Computed values

- H₂O on hydroxylated bixbyite Y₂O₃(111) with 3.1 bridging OH per nm², coverage 0.52 per nm², intact: r2SCAN+rVV10 (remark: at best metastable, as a reacted form is lower in r2SCAN+rVV10; a bond of the surface opens) shortest bond from adsorbate O to surface Y 2.41 Å, closest H···O hydrogen-bonding contact from adsorbate O-H to the acceptor O 1.56 Å, largest change in O-H bond length on adsorption 0.062 Å
- adsorbate-free Au(111) surface, ordered monolayer of the thiol C4H10S (R-SH → RS* + ½ H2, R = butyl), 3.92 molecules per nm², 2 per cell: rev-vdW-DF2 (remark: not checked against measurements; without the herringbone reconstruction) bare-surface work function Φ_0 5.49 eV
- neutral Ar atom interacting with a neutral Se atom in vacuum, lowest electronic state found, relative to the separate atoms: scalar-relativistic ωB97M-V (remark: not checked against measurements) interaction energy at a separation of 0.2 Å 11289.9 eV, interaction energy at a separation of 0.25 Å 6908.3 eV, interaction energy at a separation of 0.3 Å 4482.6 eV, interaction energy at a separation of 0.35 Å 3074.4 eV, interaction energy at a separation of 0.4 Å 2211.1 eV, interaction energy at a separation of 0.45 Å 1627.6 eV
- (100)-oriented orthorhombic HfO₂ on amorphous Al₂O₃, Al atom (bonded to 5 O at 1.80 to 1.90 Å; 4.0 Å into the amorphous Al2O3 from the interface) in a stack: hybrid DFT (HSE06) (remark: one small model of the interface) aluminum partial atomic charge (IAO scheme, ground state) 1.32 e
- CH₃CHC(O)CHCCHCHCH(ads) on Ru(0001): rev-vdW-DF2 shortest C–Ru bond length between adsorbate and surface 2.07 Å, shortest O–Ru bond length between adsorbate and surface 2.04 Å, d_C–H of the adsorbed species 1.15 Å, longest carbon-carbon bond length in the adsorbate 1.51 Å, d_C–O of the adsorbed species 1.32 Å
- wet-etch step in which H₃PO₄ in water breaks the Si-C bond of the SiC or SiCO model cluster Si(OH)₃-CH₂SiH₃, 3 further explicit waters, etchant at 1 mol/L, dissociative path: LC-ωPBE-D3(BJ)/SMD//B3LYP-D4 (remark: this method missed its lab check; the change with temperature is unreliable) lg(k/s⁻¹) per bond from Eyring theory at 80 °C and c(etchant) = 1 mol/L -10.8, lg(k/s⁻¹) per bond from Eyring theory at 160 °C and c(etchant) = 1 mol/L -8.3
- 4H-SiC(0001), with one OH on each top Si atom, etch step (*C)3Si(OH) + HCl(g) → (*C)2SiCl(OH) + *CH (HCl breaking the Si-C back bond), 0.98 nm² cell: transition-state theory on RPBE//r2SCAN+rVV10 (remark: r2SCAN+rVV10 missed its lab check on barriers; on the hexagonally stacked one of this polytype's two terraces) log10 of the reaction rate per free site in s⁻¹ from the gas phase at 1 Torr and 25 °C -71.3, log10 of the reaction rate per free site in s⁻¹ from the gas phase at 1 Torr and 250 °C -39.8, log10 of the reaction rate per free site in s⁻¹ from the gas phase at 1 Torr and 600 °C -23.0
- amorphous InGaZnO₄ (a-InGaZnO₄), Ga atom (bonded to 4 O at 1.79 to 1.86 Å), defect-free, quenched sample 8: DFT (r2SCAN) (remark: such values missed their lab check; a learned potential made the glass) ⁷¹Ga quadrupole coupling constant (C_Q) -12.1 MHz, EFG tensor asymmetry 0.38
- Hf₀.₅Zr₀.₅O₂ (polar orthorhombic Pca2₁) doped with Ni on 9.38% of the cation sublattice and charge-balanced by vacancies on 4.69% of O sites, stress-free, one quasi-random Zr15Hf14Ni3O61 cell: hybrid DFT (HSE06) (remark: not checked against measurements) a lattice parameter 5.219 Å, lattice parameter b 5.044 Å, c 5.075 Å
- amorphous In-Ga-Zn oxide (In:Ga:Zn = 3:1:1), In atom (bonded to 5 O; 2.56 Å from the defect) at interstitial H (charge -1; as H on metal; nearest metals Zn at 1.6 Å, Zn at 1.7 Å, In at 2.6 Å, In at 2.7 Å and In at 3.5 Å): LAK on r2SCAN geometries (remark: such values missed their lab check, which had only other elements; a learned potential made the glass; usually not the lowest form at this charge; includes a lasting rearrangement of the glass) ¹¹⁵In NMR quadrupolar coupling parameter C_Q -313 MHz
- IrCl(CO)₃* → Ir(CO)₃* + Cl* step on the Si-terminated IrSi(011) slab (axes b < a < c): optB88-vdW//rev-vdW-DF2 (remark: this method puts whole depositions too far uphill) energy change of the surface reaction, each species adsorbed on its own -0.70 eV
- interstitial H in amorphous In-Ga-O with an In/Ga atomic ratio of 2/1, 180-atom sample no. 4: HISS (remark: a learned potential made the glass; not checked against measurements) (+1/-1) transition level below the conduction band minimum (most stable site for each charge state, hydride only for charge -1) -0.45 eV, energy separation E_C − E_T for the +1/-1 transition between the lowest-energy sites of the two charge states -0.34 eV
- the gas-phase ion-pair formation e⁻ + PdH(acac) → Pd(acac)⁺ + H⁻ + e⁻, acac: acetylacetonato: PBE0-D3(BJ)//ωB97X-D3(BJ) (remark: not checked against measurements) E_th (thermochemical, 0 K) 9.03 eV
- amorphous Al₂O₃ surface bearing 7.2 OH groups per nm², 1-octanethiol adsorbed, 2.22 nm² cell: optB88-vdW//r2SCAN+rVV10 (remark: not checked against measurements; one patch of a glass that a learned potential made; the slab has a lower form) ΔE_ads for the molecularly adsorbed state (negative = stable) -1.50 eV
- bare (100) face of TiN, reaction HfCp(OMe)3 → C8H13HfO3* + H* (by C-H scission, with the H going to the surface's N; HfCp(OMe)3 = (cyclopentadienyl)trimethoxohafnium), 1.16 nm² cell: optB88-vdW//r2SCAN+rVV10 (remark: r2SCAN+rVV10 missed its lab check on barriers; crowded by its periodic images) reaction barrier from the adsorbed state 1.24 eV, transition-state level, with the zero of energy at the separated reactants -1.92 eV
- hydroxylated α-cristobalite SiO₂(101) with 4.9 single silanols per nm², reaction O-SiMe2(NMe2)* + H2 → O-SiHMe2* + HNMe2 (co-reactant's ligand exchange; following O-H* + SiMe2(NMe2)2 → O-SiMe2(NMe2)* + HNMe2; the grafted Si is bonded to one O of the surface), 1.63 nm² cell: rev-vdW-DF2//r2SCAN+rVV10 (remark: not checked against measurements) adsorption energy before reaction (negative if bound) -0.07 eV, reaction energy with both reactants and products at infinite separation 0.98 eV, reaction energy from separated reactants to adsorbed products, before desorption 0.77 eV, ΔE_des of the gaseous product 0.21 eV
- gas-phase dissociation BMe2Br → BMe2 + Br: CCSD(T)//ωB97X-D3(BJ) (remark: not checked against measurements) bond dissociation energy (BDE) at 0 K 4.54 eV
- gaseous Mn(O2CH)2⁻, septet, anion of: bis(formato)manganese: ωB97M-V//ωB97X-D3(BJ) (remark: a ground state's spin is unsure) spin-state electronic energy gap (quintet minus septet) -0.17 eV
- gallium phosphide, point defect O_P, charge -1, no free-carrier scattering, 1e20 defects/cm³: HSE06 (partly with r2SCAN force constants) + T-matrix and Boltzmann transport (remark: the same calculation in r2SCAN missed its lab check on dopants that give free carriers; from a small supercell, whose images affect the defect strongly) LTC at 300 K with the defect modelled solely by its mass difference ΔM 109 W m-1 K-1
- Si(001)-(2×1):H surface with SB steps of the nonrebonded type, bare only at the reaction site, reaction Br* + H* → HBr(g) (recombinative desorption) at two neighbouring atoms of a step's edge (Si-Br and Ge-H), 4.73 nm² cell: HSE06-D3(BJ)//r2SCAN+rVV10 (remark: r2SCAN+rVV10 missed its lab check on barriers; a spin crossing wasn't calculated; a state with two lone dangling bonds may have a lower, spin-polarized form; its electronic state is in doubt; no saddle was found) forward activation energy 2.97 eV
- wurtzite ZnO (P63mc), Sn on Zn's site, charge +1, spin 1/2, about C3v symmetry, nucleus: O with 4 Zn at 1.96 to 1.99 Å, 3.79 Å from the atom with the most spin, mean of 9 alike: hybrid DFT (HSE06) (remark: probably depends on the cell's size) ¹⁷O hyperfine coupling (A_xx + A_yy + A_zz)/3 -18.6 MHz, anisotropic part b of the ¹⁷O hyperfine interaction (A∥ = a_iso + 2b) -0.82 MHz, ¹⁷O nuclear quadrupole coupling e²Qq/h -0.37 MHz, asymmetry parameter of the electric-field-gradient (EFG) tensor 0.18, N↑ − N↓ in the atom's Voronoi cell 0.008 electrons, local s-channel spin population (PAW-sphere projection) 0.002 electrons
- Cu (Fm-3m), Cl-F pair (Cl on Cu's site and F on Cu's site), 108-site supercell, 2.67 Å apart, on lattice sites 2.53 Å apart, sharing no host neighbours: DFT (r2SCAN) relaxation volume difference ΔΩ_rel (pair minus sum of isolated defects) 0.2 Å3, largest displacement among the host lattice atoms 0.15 Å, net Bader charge of chlorine -0.57 e, shortest chlorine-copper distance 2.43 Å, off-centre shift of chlorine relative to its lattice site 0.47 Å, net Bader charge of fluorine -0.76 e
- neutral Pd atom interacting with a neutral Ta atom in vacuum, lowest electronic state found, spin-unrestricted: scalar-relativistic r2SCAN spin-squared expectation value ⟨S²⟩ at 0.4 Å 3.76, spin-squared expectation value ⟨S²⟩ at 0.45 Å 8.76, spin-squared expectation value ⟨S²⟩ at 0.5 Å 8.75, spin-squared expectation value ⟨S²⟩ at 0.6 Å 8.75, spin-squared expectation value ⟨S²⟩ at 0.7 Å 8.75, spin-squared expectation value ⟨S²⟩ at 0.8 Å 3.96
- reaction Rh(CH2CHCHCH2)(Cp)* + H* → Rh(CH2CHCHCH2)* + CpH* on Rh(111): harmonic transition-state theory on r2SCAN+rVV10//rev-vdW-DF2 (remark: the same calculation in rev-vdW-DF2 missed its lab check on barriers; the saddle is only one stage's, and another may be higher; a lower path, on which other bonds change too, may exist; DFT didn't follow the whole path; the slab's lower magnetic state isn't used) log10 of the forward rate coefficient in s⁻¹ per surface site at 200 °C, for unit coverages of the reactants -5.4, log10 of the forward rate coefficient in s⁻¹ per surface site at 300 °C, for unit coverages of the reactants -2.3, log10 of the forward rate coefficient in s⁻¹ per surface site at 400 °C, for unit coverages of the reactants -0.1, log10(k_rev/s⁻¹) at 300 °C, per site at unit coverages -0.7
- the gas-phase dissociation InH3(AsH3)⁺ (in loosely held pieces) → InH2(AsH3)⁺ + H: ωB97M-V//ωB97X-D3(BJ) (remark: not checked against measurements) 0 K dissociation energy 1.50 eV
- the first transition state in the aqueous cleavage of the Ge-N bond of Ge(OH)3-NHGeH3 (a cluster model of germanium oxynitride) by F⁻, 3 further explicit waters, etchant at 1 mol/L, associative path; at this point: Ge-F forms: B3LYP-D4/C-PCM Ge–N_LG distance (LG: leaving group) 1.832 Å, abs(ν_imag) 66 cm⁻¹, length of the partially formed Ge-F bond 2.587 Å, ∠(incoming group···central atom–leaving group) 79 °
- monoclinic hafnia (P2₁/c), V_O-Si_Hf, in its lowest form at each charge: DD-r2SCAN (remark: the supercell may bias an open shell's anisotropy; not checked against measurements) slope of defect formation energy vs. (001) biaxial tensile strain, charge state -1, Fermi level at VBM -36 meV/%, slope of defect formation energy vs. tensile strain, uniaxial stress along [100], charge -1, Fermi level at the valence band edge -101 meV/%
- Ir(111)-(2×2)-O (θ = 1/4, fcc sites), C atom (bonded to 3 H and C; one of 2 alike) of intact adsorbed iPrOH, coverage 0.98 per nm²: r2SCAN ΔSCF on r2SCAN+rVV10 geometries (remark: the hole is probably overscreened in this small cell) C 1s XPS peak position on a Fermi-referenced binding-energy scale calibrated with one measured line 284.78 eV
- surface reaction CH₃OH_ads → CH₂OH_ads + H_ads on Mo(110) with 7.1 × 10¹⁴ cm⁻² of preadsorbed F, 1.12 nm² cell: harmonic transition-state theory on RPBE//rev-vdW-DF2 (remark: the barrier may be too high, as the path starts above the reactants' lowest state; the layer rearranges into a higher form than its reference, and a lower one may exist) log₁₀ of the forward rate constant k_f (s⁻¹) at 200 °C 2.3, log₁₀ of the forward rate constant k_f (s⁻¹) at 300 °C 4.1, log₁₀ of the forward rate constant k_f (s⁻¹) at 400 °C 5.4
- ScAl₇N₈ (Cm), point defect Ru_Sc, an ordered alloy, in the growth that favours it most, with chemical potentials relative to the elements of 0 eV for Ru and -3.33 eV for Sc: r2SCAN with HSE06 band edges (remark: the host itself is unstable; the chemical potentials are unsure; not checked against measurements) defect formation energy at the valence band maximum (q = +2) -1.29 eV, defect formation energy at the valence band maximum (q = +1) 0.06 eV, defect formation energy at the valence band maximum (q = 0) 3.28 eV, defect formation energy at the valence band maximum (q = -1) 7.17 eV, defect formation energy at the valence band maximum (q = -2) 11.57 eV, defect formation energy E^f for a mid-gap Fermi level 2.73 eV
- W(CO)₆ adsorbed on chlorinated rutile TiO₂(110) with 2.6 terminal and 2.6 bridging Cl per nm², coverage 0.87 per nm², intact: r2SCAN+rVV10 shortest bond from adsorbate O to surface Ti 2.28 Å, largest change in W-C bond length on adsorption -0.047 Å, largest change in C-O bond length on adsorption 0.019 Å
- gas-phase ligand exchange Ru(EtCp)2 + Al(CH3)3 → Ru(EtCp)(CH3) + Al(EtCp)(CH3)2: PBE0-D3(BJ)//ωB97X-D3(BJ) (remark: not checked against measurements) ΔH_rxn at 298 K 296.4 kJ/mol